DFT results

NiFr$_{2}$Br$_{5}$ (I4mm, #107) was studied in r2SCAN+U+rVV10, where its average Bader volume of Fr equals 41.5 Å^3, its average Bader volume of Ni equals 12.1 Å^3 and its average Bader volume of Br equals 37.0 Å^3. C$_{18}$H$_{26}$CuN$_{4}$O$_{4}$ (P$\bar{1}$, #2) was studied in r2SCAN+rVV10, where its average Bader volume of N equals 12.1 Å^3, its average Bader volume of H equals 6.0 Å^3, its average Bader volume of Cu equals 11.4 Å^3, its average Bader volume of C equals 9.3 Å^3 and its average Bader volume of O equals 16.3 Å^3.